{"compound": "dissociation of aqueous [Si(C4H5O6)(OH)3] into H⁺ and [Si(C4H4O6)(OH)3]⁻", "system": "ligand, in any protonation state: L-tartrate", "method": "DLPNO-CCSD(T)/CBS//B3LYP-D4 plus ωB97M-V/SMD solvation with no outer waters and a literature proton hydration energy", "remark": "the same calculation in ωB97M-V/SMD missed its lab check; the method's mean absolute error on like measurements is 4.4 log units", "negative base-10 logarithm of the acid dissociation constant at 25 °C": 1.8}
{"compound": "Al/Nb-substituted SrTiO3 in the perovskite structure (1 Ti-site Al and 1 Ti-site Nb per 4 f.u.)", "system": "lowest-energy config. found, stress = 0, SG P4/m, pseudocubic a ≤ b ≤ c", "method": "LDA", "remark": "the same calculation in PBEsol on the r2SCAN+rVV10 structure missed its lab check", "ε∞ along a": 5.47, "ε∞ along b": 5.47, "optical dielectric constant along the c axis": 5.56}
{"compound": "zinc-blende GeSi", "space_group": "F-43m", "system": "W in an interstitial position, modeled as ordered, uncharged defects at 1E20/cm³", "method": "PBEsol (partly with r²SCAN force constants) + T-matrix and Boltzmann transport", "remark": "the same calculation in r2SCAN missed its lab check; from a small supercell, whose images affect the defect strongly; the real, disordered material conducts heat much less well; the force constants are rough", "lattice contribution to thermal conductivity at 300 K including boundary scattering with Lb = 20 nm [W m-1 K-1]": 5.85, "lattice contribution to thermal conductivity at 300 K including boundary scattering with Lb = 100 nm [W m-1 K-1]": 9.99, "lattice contribution to thermal conductivity at 300 K including boundary scattering with Lb = 1000 nm [W m-1 K-1]": 16.3}
{"compound": "gas-phase reaction B(OiPr)3 + NH3 → B(NH2)(OiPr)2 + iPrOH", "method": "transition-state theory on r²SCAN-D4//PBE0-D3(BJ)", "remark": "not checked against measurements; the barrier from the reactants' complex may be much higher", "lg(k′/s⁻¹) at 200 °C and 100 Pa coreactant partial pressure, pseudo-first-order": -9.1, "lg(k′/s⁻¹) at 300 °C and 100 Pa coreactant partial pressure, pseudo-first-order": -7.2, "lg(k′/s⁻¹) at 400 °C and 100 Pa coreactant partial pressure, pseudo-first-order": -5.8}
{"compound": "β-Si3N4", "space_group": "P6_3/m", "system": "Pt atom occupying a Si lattice site, charge -3, spin 1/2, about C1 symmetry, nucleus: N with 3 Si at 1.72 to 1.77 Å, 3.13 Å from the atom with the most spin", "method": "HSE06", "p-orbital spin population in the atom's PAW sphere [electrons]": 0.018}
{"compound": "Al2O3(0001) (α phase, clean surface)", "system": "ordered monolayer of the carboxylic acid C13H10O2 (R-COOH → RCOO* + H*, R = biphenyl-4-yl, H* on a surface anion)", "method": "optB88-vdW on rev-vdW-DF2 geometries", "remark": "not checked against measurements; a small difference, which magnifies errors", "reaction energy ΔEr per molecule inserted into the monolayer (from 2.56 to 3.41 molecules/nm², negative if downhill) [eV]": -3.9, "reaction energy ΔEr per molecule inserted into the monolayer (from 3.41 to 5.11 molecules/nm², negative if downhill) [eV]": -3.0}
{"compound": "Al(N(CH3)2)I2 adsorbed on Al-terminated θ-CuAl2(001)", "method": "RPBE//rev-vdW-DF2", "remark": "the same calculation in rev-vdW-DF2 missed its lab check", "Ead (negative = bound) [eV]": -1.15, "E_f [Al(s)/CH4(g)/NH3(g)/HI(g)/H2(g) references] [eV]": -0.96}
{"compound": "aqueous cleavage of the Si-Si bond of Si(OH)-Si at a corner of a ten-atom cage cut from silicon and capped with H, as on a (111) face (a cluster model of silicon) by HF", "system": "3 additional explicit water molecules, 1 M etchant, associative mechanism", "method": "ωB97M-V/SMD//B3LYP-D4", "remark": "this method missed its lab check; rough, as its top isn't a saddle", "gas-phase electronic term ΔE‡_gas of the Gibbs energy of activation at 25 °C [kJ/mol]": 63.2, "implicit-solvent correction to the activation free energy at 25 °C [kJ/mol]": -28.2, "zero-point component ΔE_ZPE of the Gibbs activation energy at 25 °C [kJ/mol]": 1.6, "thermal enthalpy term in the activation free energy at 25 °C [kJ/mol]": 1.4, "−TΔS contribution to ΔG‡ at 25 °C [kJ/mol]": 48.8}
{"compound": "amorphous Ga-Zn-O with Ga:Zn = 1:1", "system": "O atom (neighbours Ga at 1.88 Å (which has 4 O), Ga at 1.91 Å (4 O), Ga at 1.92 Å (4 O); 2.91 Å from the defect) at an O vacancy (charge +1; the missing O was bonded to 1 Ga and 2 Zn; nearest metals Ga at 1.6 Å, Zn at 1.6 Å, Zn at 2.5 Å, Ga at 3.3 Å and Ga at 3.3 Å)", "method": "HSE06 on r²SCAN geometries", "remark": "a learned potential made the glass; this form is never the stable one in HSE06", "atomic s spin population ρs in the PAW sphere [electrons]": 0.011, "p-orbital spin population in the atom's PAW sphere [electrons]": 0.061}
{"compound": "hydroxylated monoclinic HfO2(-111), with 2.3 terminal OH and 2.3 bridging OH per nm²", "system": "band of the Hf-O stretch of OH bonded to Hf and Zn (mixed with the skeletal bend at Zn bonded to C and two O; one mode per cell) at the reacting site after the step O-H* + ZnEt2 → O-ZnEt* + C2H6, 1.3 nm² cell", "method": "PBEsol", "remark": "the product may have lower forms", "average length of the stretching bonds [Å]": 2.084}
{"compound": "rutile TiO2 with 1 Si for Ti in 8 formula units", "system": "(101) film clamped to the lattice of IrO2, space group P-1, the ideal rutile cell's axes", "method": "PBEsol", "remark": "the same calculation in PBEsol on the r2SCAN+rVV10 structure missed its lab check", "ε∞ along a": 6.75, "ε∞ along b": 6.56, "optical dielectric constant along the c axis": 8.01}
{"compound": "amorphous In-Zn-O with In:Zn = 1:1", "system": "O atom (bonded to 3 In and 1 Zn; 2.97 Å from the defect) at an O vacancy (charge +2; the missing O was bonded to 3 In and 2 Zn; nearest metals In at 2.0 Å, In at 2.4 Å, Zn at 2.5 Å, Zn at 2.7 Å and In at 2.7 Å)", "method": "r2SCAN", "remark": "not checked against measurements; a learned potential made the glass; without the cell's charged background, about 0.2 eV higher per unit of positive charge; with the core hole its sign may differ", "O 1s BE shift (initial state only) vs. mean O BE of the defect-free film [eV]": -0.12, "O 1s binding energy shift in the initial-state approximation, relative to the same atom without the defect [eV]": 0.12}
{"compound": "InAs", "space_group": "P6_3mc", "system": "I1 stacking fault on (0001), with a periodicity of 53 Å", "method": "HSE06 on r²SCAN geometries", "remark": "a shift away from the gap comes only from the repetition", "calculated narrowing of the energy gap Eg [eV]": 0.003, "VBM shift relative to the perfect crystal [eV]": -0.003, "conduction-band-edge shift with respect to the defect-free crystal, ΔE_CBM [eV]": -0.006}
{"compound": "shorted MIM capacitor with a wurtzite Al0.67Sc0.33N(0001) dielectric and Al(111) electrodes", "system": "8 cation planes thick, ordered alloy with zigzag chains of the rarer cation, fcc Al strained to fit the film, abrupt single-domain model, with 1/3 N removed for each outermost cation at its top interface, polarized away from the top interface", "method": "PBEsol with a finer k-mesh on r²SCAN+rVV10 geometries", "remark": "not checked against measurements; an electrode reconstructed in the reference capacitor; includes any change in the interface's reconstruction", "energy change from the stoichiometric interface (relative to N2 at 0 K, uncorrected) [eV per N removed]": 3.23}
{"compound": "zinc blende AlN with Be on 4.17% of the cation sites and O on 4.17% of the anion sites", "system": "stress-free, one quasi-random Al46Be2N46O2 cell", "method": "r²SCAN+rVV10", "remark": "not checked against measurements", "a lattice parameter [Å]": 4.352}
{"compound": "fluorosilicate glass (SiOF) with 7 atomic percent fluorine (model composition Si36F8O68)", "system": "one H2O molecule, passing through the bottleneck of one cell (ring of 10 Si and 10 O), centred 2.37 Å from the nearest atom of the undeformed glass, tightest contact H to F at 1.80 Å", "method": "PBE0-D3(BJ) on r²SCAN+rVV10 geometries", "remark": "not checked against measurements; the glass is a bond-switching model", "permeation barrier (highest point on the lowest-barrier path through the glass, relative to the free gas) [eV]": -0.13, "Ea for diffusion (highest transition state on the easiest route through the glass vs. the most stable site) [eV]": 0.29}
{"compound": "gas-phase dissociative ionization e⁻ + InMe(Me-amd) → In(Me-amd)⁺ + CH3 + 2 e⁻", "system": "Me-amd: N,N'-dimethylacetamidinato", "method": "PBE0-D3(BJ)//ωB97X-D3(BJ)", "remark": "not checked against measurements", "thermochemical onset at 0 K [eV]": 7.79}
{"compound": "ZrC", "space_group": "Fm-3m", "system": "H in an interstitial position, lowest-energy site, H coordinated by 1 C, relative to gas-phase H2", "method": "r²SCAN+rVV10 on rescaled r²SCAN geometries", "remark": "not checked against measurements", "solution energy without ZPE correction [eV]": 0.55, "solution energy including r2SCAN zero-point energy [eV]": 0.72}
{"compound": "[Ga(C6H5O2)(H2O)4]²⁺ complex in water", "system": "octahedral, singlet, ligand bound by 1 phenolic O and 1 phenolic OH, protonated at coordinated phenolic O; ligand, in any protonation state: catecholate", "method": "B3LYP-D4/C-PCM with no outer waters", "max. harmonic vib. freq. [1/cm]": 3791}
{"compound": "cubic diamond (C)", "system": "Hf hopping between interstitial positions, path: the lowest for long-range travel, charge 0", "method": "PBEsol", "remark": "a rival form or path lies close; the same calculation in r2SCAN missed its lab check", "lowest principal value of the elastic dipole difference, saddle point minus orientation-averaged ground state (positive = expansive) [eV]": -41.5, "intermediate principal value of the saddle-point elastic dipole tensor relative to the orientation-averaged ground state (positive = expansive) [eV]": 5.2, "largest principal value of the saddle-point elastic dipole tensor relative to the orientationally averaged ground-state dipole tensor (positive for lattice expansion) [eV]": 48.1}
{"compound": "wurtzite AlN doped with Y (8.33% of all cation sites), with the dopants restricted to alternating c-planes", "system": "Al44Y4N48 cell at its equilibrium lattice parameters", "method": "HSE06", "remark": "this method missed its lab check", "calculated energy band gap (counting any defect levels) [eV]": 5.0}
{"compound": "tetragonal V5Si3", "system": "after r2SCAN structural relaxation", "method": "HSE06 + Boltzmann transport with a constant mean free path", "remark": "not checked against measurements", "relative resistivity change in a transverse magnetic field (orbital effect, averaged over three axes, B times mean free path of 100 T nm) [%]": 6.3, "relative resistivity change in a transverse magnetic field (orbital effect, averaged over three axes, B times mean free path of 1000 T nm) [%]": 110, "orbital contribution to the longitudinal magnetoresistance at Bλ = 100 T nm, averaged over x, y and z [%]": 2.6, "orbital contribution to the longitudinal magnetoresistance at Bλ = 1000 T nm, averaged over x, y and z [%]": 33}
{"compound": "short-circuited TaN(111)/Hf0.5Zr0.5O2(001)/TaN(111) capacitor with a polar Pca2_1 film and Ta-terminated electrodes", "system": "8 cation planes thick, ordered alloy, rock-salt TaN strained to fit the film, abrupt single-domain model, polarization counted from cubic fluorite, planes counted from the interface that the polarization points away from", "method": "r²SCAN+rVV10", "remark": "not checked against measurements; an electrode reconstructed", "average cation charge from Bader analysis in cation layer 7 [e]": 2.66, "average cation charge from Bader analysis in cation layer 8 [e]": 2.16}
{"compound": "pre-reaction complex of the gas-phase protolysis InCl3 + HCOOH → In(HCOO)Cl2 + HCl", "system": "spin singlet", "method": "PBE0-D3(BJ)//ωB97X-D3(BJ)", "remark": "not checked against measurements", "enthalpy change from the free reactants at 298 K [kJ/mol]": -96.5}